{"formula": "MgPbSSe", "sg": "#12", "xc": "HISS", "computed VBM–CBM gap [eV]": 1.72}